Calculated properties

When an O atom (bonded to 1 In and 2 Ga at 1.82 to 2.14 Å) in amorphous indium gallium zinc oxide with an atomic ratio of In:Ga:Zn = 2:1:1 (quenched, defect-free, sample ID 4) is calculated with r²SCAN with semicore states (remark: such values missed their lab check; a learned potential made the glass), the ¹⁷O quadrupolar coupling constant C_Q is 5.78 MHz.

We ran HSE06 on r²SCAN geometries on an O atom (bonded to 3 In; 3.08 Å from the defect) at interstitial H (charge -1; as a hydroxyl; nearest metals Ga at 2.5 Å, In at 2.6 Å, In at 2.9 Å, Ga at 3.0 Å and In at 3.1 Å) in amorphous In-Ga-O with In:Ga = 3:1 (remark: such values missed their lab check; a learned potential made the glass; metals trap two of the electrons, and in HSE06 such forms are almost never as stable as charge +1) and found that its ¹⁷O quadrupolar coupling constant C_Q is 4.04 MHz.

We ran LAK on r²SCAN geometries on an O atom (bonded to 1 In, 1 Ga and 1 Zn at 1.81 to 2.10 Å) in amorphous indium gallium zinc oxide with an atomic ratio of In:Ga:Zn = 2:2:1 (quenched, defect-free, sample ID 2) (remark: such values missed their lab check; a learned potential made the glass; the sign means little, as η is near 1) and found that its ¹⁷O quadrupolar coupling constant C_Q is -4.90 MHz.

We ran LAK on r²SCAN geometries on an O atom (bonded to 1 Ga and 2 Zn at 1.83 to 2.02 Å) in amorphous InGaZnO4 of low density (4.75 g/cm³) (defect-free, quenched sample 6) (remark: such values missed their lab check; a learned potential made the glass) and found that its ¹⁷O quadrupolar coupling constant C_Q is 4.39 MHz.

We ran r²SCAN with semicore states on an O atom (bonded to 2 In and 2 Zn at 1.99 to 2.18 Å) in amorphous indium gallium zinc oxide with an atomic ratio of In:Ga:Zn = 5:1:3 (quenched, defect-free, sample ID 1) (remark: such values missed their lab check; a learned potential made the glass) and found that its ¹⁷O quadrupolar coupling constant C_Q is -1.84 MHz.

When an O atom (bonded to 4 In at 2.15 to 2.35 Å) in amorphous indium gallium zinc oxide with an atomic ratio of In:Ga:Zn = 2:1:2 (quenched, defect-free, sample ID 3) is calculated with LAK on r²SCAN geometries (remark: such values missed their lab check; a learned potential made the glass), the ¹⁷O quadrupolar coupling constant C_Q is -2.96 MHz.

When an O atom (neighbours Zn at 1.93 Å (which has 3 O), Zn at 2.03 Å (4 O), In at 2.06 Å (4 O), Zn at 2.15 Å (4 O); 2.59 Å from the defect) at interstitial H (charge -1; as H on metal; nearest metals Zn at 1.7 Å, Zn at 1.7 Å, Zn at 1.8 Å, In at 2.9 Å and Zn at 3.3 Å) in amorphous indium gallium zinc oxide with an atomic ratio of In:Ga:Zn = 5:1:6 is calculated with HSE06 on r²SCAN geometries (remark: such values missed their lab check; a learned potential made the glass; usually not the lowest form at this charge; includes a lasting rearrangement of the glass), the ¹⁷O quadrupolar coupling constant C_Q is -2.46 MHz and the quadrupolar asymmetry parameter ηQ is 0.62.

When an O atom (bonded to 2 In and 1 Ga at 1.85 to 2.22 Å) in amorphous indium gallium zinc oxide with an atomic ratio of In:Ga:Zn = 1:3:2 (quenched, defect-free, sample ID 1) is calculated with LAK on r²SCAN geometries (remark: such values missed their lab check; a learned potential made the glass), the ¹⁷O quadrupolar coupling constant C_Q is 4.75 MHz.

When an O atom (bonded to 3 In and 1 Zn; 2.50 Å from the defect) at an O vacancy (charge +2; the missing O was bonded to 4 In; nearest metals In at 2.1 Å, In at 2.3 Å, In at 2.6 Å, In at 2.7 Å and Zn at 3.0 Å) in amorphous In-Zn oxide (In:Zn = 1:1) is calculated with HSE06 on r²SCAN geometries (remark: such values missed their lab check; a learned potential made the glass; includes a lasting rearrangement of the glass), the ¹⁷O quadrupolar coupling constant C_Q is 2.70 MHz.

We ran HSE06 on r²SCAN geometries on an O atom (bonded to 2 In, 1 Ga and 1 Zn; to 2 In and 1 Ga without the defect; 2.84 Å from the defect) at an O vacancy holding two H (charge 0; as two H on metals; the missing O was bonded to 2 In and 2 Zn; nearest metals Zn at 1.8 Å, In at 2.2 Å, In at 2.4 Å, Zn at 3.0 Å and Ga at 3.4 Å) in amorphous indium gallium zinc oxide with an atomic ratio of In:Ga:Zn = 1:1:2 (remark: such values missed their lab check; a learned potential made the glass) and found that its ¹⁷O quadrupolar coupling constant C_Q is -1.92 MHz.

When an O atom (bonded to 3 Ga; 3.30 Å from the defect) at interstitial H (charge +1; as a hydroxyl; nearest metals Ga at 2.5 Å, Ga at 2.5 Å, Ga at 2.7 Å, Ga at 3.3 Å and Ga at 3.5 Å) in amorphous In-Ga oxide (In:Ga = 1:2) is calculated with LAK on r²SCAN geometries (remark: such values missed their lab check; a learned potential made the glass), the ¹⁷O quadrupolar coupling constant C_Q is -5.81 MHz.

When an O atom (bonded to 4 In; 2.89 Å from the defect) at an O vacancy (charge +2; the missing O was bonded to 3 In; nearest metals In at 2.1 Å, In at 2.5 Å, In at 3.3 Å, In at 3.4 Å and In at 3.5 Å) in amorphous-phase In2O3 is calculated with DFT (r2SCAN) (remark: such values missed their lab check; a learned potential made the glass; includes a lasting rearrangement of the glass), the ¹⁷O quadrupolar coupling constant C_Q is -4.00 MHz and the quadrupolar asymmetry parameter ηQ is 0.04.